Calculated properties

1. La2Ni4AlSn3 (P-4m2): r2SCAN states at the Fermi level per eV per atom of its element (La 5d) 0.86, states at the Fermi level per eV per atom of its element (La 4f) 0.081, states at the Fermi level per eV per atom of its element (Ni 3d) 0.67, states at the Fermi level per eV per atom of its element (Al 3p) 0.52, states at the Fermi level per eV per atom of its element (Sn 5s) 0.032, states at the Fermi level per eV per atom of its element (Sn 5p) 0.46
2. Sr8IrGa2 (C2/m): r2SCAN states at the Fermi level per eV per atom of its element (Sr 4d) 0.74, states at the Fermi level per eV per atom of its element (Ir 5d) 0.23, states at the Fermi level per eV per atom of its element (Ga 4s) 0.019, states at the Fermi level per eV per atom of its element (Ga 4p) 0.98
3. scandium(I) chloride (ScCl) (R-3m): r2SCAN+rVV10 states at the Fermi level per eV per atom of its element (Sc 3d) 0.92, states at the Fermi level per eV per atom of its element (Cl 3p) 0.058
4. CrB-type ScSi (Cmcm): r2SCAN states at the Fermi level per eV per atom of its element (Sc 3d) 0.74, states at the Fermi level per eV per atom of its element (Si 3p) 0.15
5. Ni3Rh2Ga8 (Cmmm): r2SCAN states at the Fermi level per eV per atom of its element (Ni 3d) 0.51, states at the Fermi level per eV per atom of its element (Rh 4d) 0.52, states at the Fermi level per eV per atom of its element (Ga 4s) 0.055, states at the Fermi level per eV per atom of its element (Ga 4p) 0.29
6. CaMgCuGa (C2/m): r2SCAN states at the Fermi level per eV per atom of its element (Ca 3d) 0.34, states at the Fermi level per eV per atom of its element (Cu 3d) 0.055, states at the Fermi level per eV per atom of its element (Ga 4s) 0.036, states at the Fermi level per eV per atom of its element (Ga 4p) 0.57
7. Cs2MgU2S6 (C2/m): r2SCAN+rVV10 states at the Fermi level per eV per atom of its element (U 6d) 0.049, states at the Fermi level per eV per atom of its element (U 5f) 0.90, states at the Fermi level per eV per atom of its element (S 3p) 0.034
8. Zr2V4Zn3C3 (C2/c): r2SCAN states at the Fermi level per eV per atom of its element (Zr 4d) 0.57, states at the Fermi level per eV per atom of its element (V 3d) 0.86, states at the Fermi level per eV per atom of its element (Zn 3d) 0.015, states at the Fermi level per eV per atom of its element (C 2p) 0.060
9. Ta3Nb6Pt (P21/m): r2SCAN states at the Fermi level per eV per atom of its element (Ta 5d) 0.75, states at the Fermi level per eV per atom of its element (Nb 4d) 0.80, states at the Fermi level per eV per atom of its element (Pt 5d) 0.29
10. BiSc6Se4 (Cmcm): r2SCAN states at the Fermi level per eV per atom of its element (Bi 6s) 0.011, states at the Fermi level per eV per atom of its element (Bi 6p) 0.068, states at the Fermi level per eV per atom of its element (Sc 3d) 1.14, states at the Fermi level per eV per atom of its element (Se 4p) 0.065
11. Ag5Zn2In2 (P-1): r2SCAN states at the Fermi level per eV per atom of its element (Ag 4d) 0.036, states at the Fermi level per eV per atom of its element (Zn 3d) 0.004, states at the Fermi level per eV per atom of its element (In 5s) 0.12, states at the Fermi level per eV per atom of its element (In 5p) 0.32
12. In12SnBi7 (R-3): r2SCAN+rVV10 states at the Fermi level per eV per atom of its element (In 5s) 0.10, states at the Fermi level per eV per atom of its element (In 5p) 0.20, states at the Fermi level per eV per atom of its element (Sn 5s) 0.11, states at the Fermi level per eV per atom of its element (Sn 5p) 0.25, states at the Fermi level per eV per atom of its element (Bi 6s) 0.026, states at the Fermi level per eV per atom of its element (Bi 6p) 0.55